- AlSc (Pm-3m), vacancy-assisted Si migration, substituting for Al, as a complex with a vacant Al site: r2SCAN (remark: not checked against measurements; the whole cell distorts, so it may depend on the cell's size; an upper bound; activation energies built on it missed their lab check) E_m (3D) 2.81 eV, E_saddle,max (solute hops) − E_min (solute–vacancy pair) 2.31 eV
- gas-phase ligand-transfer reaction leading from YCl3 + Al(N(CH3)2)3 to Y(N(CH3)2)Cl2 + Al(N(CH3)2)2Cl: collision-limit rate theory on r2SCAN-D4//ωB97X-D3(BJ) (remark: not checked against measurements; no saddle was found, and the real rate may be far lower; the pair may be trapped as a complex) log10 of an upper bound on the high-pressure-limit rate coefficient in cm³ molecule⁻¹ s⁻¹ at 100 °C -11.6, log10 of an upper bound on the high-pressure-limit rate coefficient in cm³ molecule⁻¹ s⁻¹ at 200 °C -10.9, log10 of an upper bound on the high-pressure-limit rate coefficient in cm³ molecule⁻¹ s⁻¹ at 300 °C -10.5, log10 of an upper bound on the high-pressure-limit rate coefficient in cm³ molecule⁻¹ s⁻¹ at 400 °C -10.2
- B migration toward the interior of RhAl at its Al/Rh-terminated (110) facet, 1.3 B atoms per nm², from the lowest-energy adsorption site to the lowest-energy subsurface site at depth ≤ 2.15 Å: RPBE + harmonic transition-state theory on rescaled rev-vdW-DF2 geometries and vibrations (remark: not checked against measurements; run without spin, though it may be magnetic) decimal logarithm of the rate constant k in reciprocal seconds at 200 °C 3.4, decimal logarithm of the rate constant k in reciprocal seconds at 300 °C 5.0, decimal logarithm of the rate constant k in reciprocal seconds at 400 °C 6.2
- reaction Ru(CO)4* → Ru(CO)3* + CO* on Ru/Si-terminated CsCl-type RuSi(110) precovered with 4.1 CO per nm², cell cross-section 0.97 nm^2: harmonic transition-state theory on optB88-vdW//rev-vdW-DF2 (remark: the same calculation in rev-vdW-DF2 missed its lab check on clean surfaces' barriers; the barrier may be too high, as the path starts above the reactants' lowest state; the saddle has no imaginary mode on a rigid slab; may be too fast, as any rise to the separated fragments isn't counted) base-10 logarithm of the reaction probability per incident gas molecule at 300 °C, if not blocked by the layer 0.0
- hydroxylated monoclinic HfO2(-111), with 2.3 terminal OH and 2.3 bridging OH per nm², band of the bend of OH bonded to two Hf (the 2nd highest in wavenumber of 5 such; one mode per cell) at the reacting site before the step O-H* + RuCp2 → O-Ru(C5H5)* + CpH, 1.3 nm² cell: rev-vdW-DF2 (remark: such values missed their lab check in r2SCAN+rVV10) harmonic vibrational wavenumber ν̃ 955 1/cm
- Si(SiH3)3-SiH3 + CH3CO3H + HF in water, oxidation at the Si-Si bond (cluster model of silicon), 3 additional explicit water molecules, 1 M preassociated etchant, stepwise oxidation: ωB97M-V/SMD//B3LYP-D4 (remark: this method missed its lab check) Gibbs free energy of association of the separated reactants into the reactant complex at 25 °C 23.3 kJ/mol, relative Gibbs energy of TS1 (Si-O bond forming and H transfer, 25 °C, separated reactants taken as zero) 110.6 kJ/mol, Gibbs free energy of the intermediate (bond intact) relative to the separated reactants at 25 °C 96.8 kJ/mol, second transition-state free energy at 25 °C for silicon–oxygen bond formation with hydrogen transfer and cleavage of the Si–Si and O–O bonds, referenced to infinitely separated reactants 111.5 kJ/mol, G(product complex) − G(separated reactants) at 25 °C -447.5 kJ/mol
- O3 on CH2CHCH2-precovered Rh(211) (2.8 CH2CHCH2/nm²), cell cross-section 1.07 nm^2: rev-vdW-DF2 (remark: this method missed its lab check on clean surfaces; an adsorbed state may be short-lived; it may split as it lands) surface binding energy of the adsorbate, E_b (negative if bound) -2.72 eV, E_ads − E_ads(clean surface), positive if weaker 0.32 eV
- α-cristobalite SiO2(101) slab with 4.9 single Si–OH groups per square nanometer of surface, reaction Sn-O-H* + LaCp3 → Sn-O-La(C5H5)2* + CpH (next cycle's ligand exchange; following O-H* + SnCl4 → O-SnCl3* + HCl and then O-SnCl3* + H2O → O-SnCl2(OH)* + HCl and then O-SnCl2(OH)* + H2O → O-SnCl(OH)2* + HCl and then O-SnCl(OH)2* + H2O → O-Sn(OH)3* + HCl; the grafted Sn is bonded to one O and one OH of the surface), slab area 1.63 nm² per cell: HSE06-D3(BJ)//r2SCAN+rVV10 (remark: r2SCAN+rVV10 missed its lab check on barriers; the path ends above the lowest product, and the step's own rise may be far lower; the starting surface has a lower form) overall kinetic barrier (largest E_later − E_earlier over all pairs of states, counting desorption) 1.33 eV